TiTaCN [#160], (11-20) facet, 7.7 Å thick by DFT (PBE) -> DOS within ~0.2 eV of E_F 0.430 states/eV per atom
InGaAlN3 [#156] by DFT (PBE) -> theoretical bandgap 0.74 eV
SnGe5 [#44] by DFT (PBEsol) -> DOS within ~0.2 eV of E_F 0.034 states/eV per atom
Al2Cl5F, isolated sheet by PET-OMat-S (machine-learned potential) -> maximum zone-centre phonon frequency ω_max of the modelled cell 514.5 1/cm